DFT results

| Formula | Symmetry | System | Functional | Remark | Result |
|---|---|---|---|---|---|
| FeCoP(10-10) surface | P-62m | - | r2SCAN | - | vacuum work function 4.54 eV |
| In<sub>2</sub>Hf<sub>3</sub>O<sub>9</sub> | C2 | carriers: electrons | HSE06 | - | HSE06 minimum same-k energy spacing from the lowest conduction band to the next near the conduction band minimum (up to 5 eV) 1.71 eV |
| LaErO3 | P3m1 | - | r2SCAN | - | shear modulus μ 33.6 GPa; Young's modulus 93 GPa |
| AgBi<sub>2</sub>O<sub>6</sub> | C2/m | - | r2SCAN | - | calculated bandgap energy 0.13 eV |
| HfZrO<sub>2</sub>Se<sub>2</sub> | P2<sub>1</sub> | N at the O position | r2SCAN, against HSE06's band edges | - | E<sub>C</sub> − E<sub>D</sub> 2.56 eV; acceptor level above the VBM 0.47 eV; depth of the defect's deepest level from the nearer band edge 0.47 eV; E<sub>peak</sub> of the acceptor emission 2.11 eV; classical carrier capture barrier ΔE<sub>b</sub> 2.33 eV |
| Hf<sub>8</sub>Ti<sub>24</sub>CuC<sub>20</sub>S<sub>16</sub>(0001) surface | P-3m1 | - | r2SCAN | - | E<sub>ad</sub> of H using r²SCAN -0.13 eV; energy of adsorption of OH (r²SCAN meta-GGA) 0.90 eV; E<sub>ads</sub>(H) − E<sub>ads</sub>(OH) (r²SCAN) -1.03 eV |
| CuScS<sub>2</sub>(101) surface | C2/m | - | r2SCAN | - | E<sub>vac</sub> − E<sub>VBM</sub> 4.94 eV |
| Ta<sub>2</sub>W<sub>4</sub>Mo<sub>3</sub> | P4/nmm | - | PBEsol | - | volume per atom 15.9 Å^3/atom |
| CrTaMo2O10 | P4/n | - | r2SCAN+U | - | B<sub>0</sub> 55 GPa |
| Ni4Ge3Si | P21/m | (10-3) surface, no spin | r2SCAN+rVV10 | - | surface energy σ 1.79 J/m² |
| Ni(HCO3)2 | Pbca | - | r2SCAN+U | the magnetic order is undecided | net magnetic moment μ 0.18 μB/atom |
| Zr<sub>3</sub>Ir<sub>3</sub>SiB<sub>2</sub> | P-62m | - | r2SCAN | - | B<sub>0</sub> 239 GPa |
| FeAl | P21/m | (210) surface | r2SCAN | - | vacuum work function 4.56 eV |
| Sr<sub>12</sub>GeAs<sub>3</sub>N<sub>4</sub> | Im-3 | - | r2SCAN | - | net magnetic moment μ 0.00 μB/atom |
| Er<sub>2</sub>RhSi<sub>3</sub>(102) surface | Fmmm | - | r2SCAN+rVV10 | - | surface energy σ 1.74 J/m² |
| Ba<sub>6</sub>Al<sub>2</sub>TeO<sub>12</sub>(001) surface | Fmmm | - | r2SCAN+rVV10 | - | ionization energy (IE) calculated with a semilocal XC functional 2.96 eV; electron affinity χ from a semilocal functional -0.04 eV |